{"compound": "the reaction Ir(hfac)(CO)2* + O* → Ir(CO)2* + CF3C(O)2CHC(CF3)O* on Ir(100)", "system": "hfac: hexafluoroacetylacetonate", "method": "harmonic transition-state theory on optB88-vdW//rev-vdW-DF2", "remark": "the same calculation in rev-vdW-DF2 missed its lab check on barriers; only an estimate, as no saddle converged", "log10 of the forward rate constant in s⁻¹ (200 °C, per site at unit coverages)": -4.0, "log10 of the forward rate constant in s⁻¹ (300 °C, per site at unit coverages)": -1.1, "log10 of the forward rate constant in s⁻¹ (400 °C, per site at unit coverages)": 1.0, "log10 of the backward rate constant in s⁻¹ (300 °C, per site at unit coverages)": -1.0}